crystal; space group; system; method; remark; result
MgNb2O6; Pbcn; self-trapped hole; r²SCAN; -; "trapping energy 0.61 eV; level above valence band 1.81 eV; distortion energy 1.20 eV; hopping barrier 0.30 eV"
ZnCu₂SiSe₂S₂; C2; small electron polaron; r²SCAN; no self-trapped carrier was found; trapping energy 0.00 eV
antimony thiophosphate; P1̄; small electron polaron; r2SCAN+rVV10; -; "trapping energy 0.27 eV; level below conduction band 1.15 eV; distortion energy 0.88 eV; hopping barrier 0.23 eV"
HgCu₂GeSe₂S₂; C2; small electron polaron; r²SCAN; no self-trapped carrier was found; trapping energy 0.00 eV
BiMg2O2(PO4); Pnma; self-trapped electron; r²SCAN; -; "trapping energy 0.45 eV; level below conduction band 1.67 eV; distortion energy 1.22 eV; hopping barrier 0.12 eV"
magnesium cadmium oxide MgCdO₂; R3m; small electron polaron; r²SCAN; no self-trapped carrier was found; trapping energy 0.00 eV
PNF₂; Cmc2₁; small electron polaron; r2SCAN+rVV10; -; "trapping energy 1.86 eV; level below conduction band 5.35 eV; distortion energy 3.49 eV; hopping barrier 1.39 eV"
Sr2CaBN3; P4/mmm; self-trapped hole; r²SCAN; no self-trapped carrier was found; trapping energy 0.00 eV